Q: What does r2SCAN give for an O atom (bonded to 1 Ga and 2 Zn at 1.83 to 1.96 Å) in amorphous ternary oxide containing gallium and zinc in a mole ratio of 1 to 2 (quenched structure 4, no defects) (remark: such values missed their lab check; a learned potential made the glass)?
A: The NQCC C_Q for ¹⁷O is 4.53 MHz and the η_Q is 0.67.

Q: What does r2SCAN+rVV10 give for a free-standing (001) film of 6 cation layers cut from polar orthorhombic (Pca21) Hf0.5Zr0.5O2 (polar axis c, Hf and Zr in alternate planes, with 2 NH3 taken up on each face per 26 Å² cell, faces named by its polarization as cut) (remark: not checked against measurements; the film left that phase as it relaxed, and what it became depends on the search)?
A: The (d_5,6 − d_bulk)/d_bulk for cation planes numbered from the +P face is -10.1 %.

Task: estimate the harmonic transition-state theory on rev-vdW-DF2 result for the dissociation of CO2* into CO* and O* on the Si-terminated (112) surface of tetragonal WSi2 precovered with 12.9 O atoms/nm² (1.24 nm² of surface per periodic cell) (remark: this method missed its lab check on clean surfaces' barriers; the surface itself rearranges; the layer rearranges into a higher form than its reference, and a lower one may exist; may include a further rebuilding of the surface).
Answer: log10(k_f/s⁻¹) at 200 °C 0.3, log10(k_f/s⁻¹) at 300 °C 2.7, log10(k_f/s⁻¹) at 400 °C 4.4, log10 of the reverse rate constant in s⁻¹ at 300 °C, per site at unit coverages -3.0 and log10 of the unblocked reaction probability per gas-surface encounter at 300 °C (no blocking by the layer) -8.0

Task: estimate the HSE06-D3(BJ)//r2SCAN+rVV10 result for the reaction N2H4 → NHNH2* + H* (dissociative adsorption) on adsorbate-free anatase TiO2(101) (calculated in a cell of 1.16 square nanometers) (remark: not checked against measurements).
Answer: E(pre-reaction complex) − E(surface) − E(gas-phase reactant) -1.43 eV, E(product) − E(separated reactants) -0.45 eV and reaction energy referenced to the separated reactants, for the most favourable site found -0.64 eV

Q: What does r2SCAN-D4/SMD//B3LYP-D4 with no outer waters give for the aqueous conversion of [Bi(C2H6NO)(C2H8NO)(H2O)4]³⁺ (distorted pentagonal bipyramidal, singlet, ligand bound by 1 alcohol O, 1 alcohol OH and 1 amine N, protonated at amine N and coordinated alcohol O) to [Bi(C2H7NO)2(H2O)5]³⁺ (pentagonal bipyramidal, singlet, ligand bound by 1 alcohol O and 1 amine N, protonated at alcohol O and amine N) (balanced by liquid water; ligand, in any protonation state: ethanolamine) (remark: not checked against measurements)?
A: The standard Gibbs energy change at 25 °C is 26.0 kJ/mol.

Q: What does HSE06 on r2SCAN geometries give for an O atom (bonded to 4 Ga at 1.91 to 2.14 Å) in amorphous form of Ga2O3 (quenched structure 5, no defects) (remark: such values missed their lab check; a learned potential made the glass)?
A: The NQCC C_Q for ¹⁷O is 2.74 MHz.

Task: estimate the r2SCAN+rVV10//rev-vdW-DF2 result for the reaction Al(dmap)(CH3)2* → Al(dmap)(CH3)* + CH3* on Al-terminated θ-CuAl2(001) precovered with 3.3 dmap per nm² (1.83 nm² cell, dmap: 1-dimethylamino-2-propoxide) (remark: the same calculation in rev-vdW-DF2 missed its lab check on clean surfaces' barriers; the surface itself rearranges; the layer rearranges into a higher form than its reference, and a lower one may exist).
Answer: forward barrier E_a,fwd, referenced to the adsorbed reactant 2.03 eV, transition-state energy relative to the separately adsorbed products 0.82 eV and transition-state energy referenced to the vapour-phase reactant 1.41 eV

Q: What does r2SCAN give for Re on Mo's site in amorphous MoN (mean over sites) (remark: not checked against measurements; a learned potential made the glass; sites were chosen for an easy hop of the host's atom)?
A: The energy barrier for hopping into an adjacent Mo vacancy is 1.36 eV.

Q: What does rev-vdW-DF2 give for an adsorbed tungsten cluster of 6 atoms on clean monoclinic WO3(001) (putative global minimum, unreacted with the surface) (remark: the same calculation in r2SCAN+rVV10 missed its lab check; includes a change of depth between the clusters; rests on an intact structure that is metastable against reacting with the surface)?
A: The E_4 + E_2 − E_N (adsorbed clusters, N the total number of atoms) is 0.72 eV.

Q: What does r2SCAN give for a Zn atom (bonded to 4 O; 3.86 Å from the defect) at interstitial H (charge +1; as a hydroxyl; nearest metals Zn at 2.4 Å, Zn at 2.5 Å, Zn at 2.7 Å, In at 2.8 Å and Zn at 3.0 Å) in amorphous ternary oxide containing indium and zinc in a mole ratio of 1 to 3 (remark: not checked against measurements; a learned potential made the glass; without the cell's charged background, about 0.2 eV higher per unit of positive charge; with the core hole its sign may differ)?
A: The initial-state ΔBE(Zn 1s) vs. the Zn mean in the defect-free film is 0.20 eV and the initial-state Zn 1s core-level binding energy shift relative to the same atom in the defect-free structure is 0.00 eV.

Task: estimate the r2SCAN+rVV10 result for the band of the Si-O stretch of OH bonded to Si (mixed with the motion of the slab's own bonds; 4 modes per cell) at the reacting site after the step O-HfCl3* + glycol → O-HfCl2(OCH2CH2OH)* + HCl (earlier: HfCl4 binds at O-H and loses Cl as HCl) on α-cristobalite SiO2(101) with 4.9 single silanols per nm² (1.6 nm² cell) (remark: the product may have lower forms).
Answer: mean internuclear distance r of the bonds taking part in the stretch 1.619 angstrom, Cartesian spring constant between the bonded atoms along the internuclear axis 27.9 eV/Å² and proportion of the band due to the named motion 76 %

Task: estimate the HSE06 on r2SCAN geometries result for heavily doped AlP (F-43m) with 3.12% substitution of P by S ([S] = 7.6×10²⁰ cm⁻³) (neutral dopants in a periodic supercell, undoped r2SCAN lattice parameters, without SOC) (remark: not checked against measurements).
Answer: number of conduction-band electrons per donor 1 and calculated bandgap of the undoped material 2.285 eV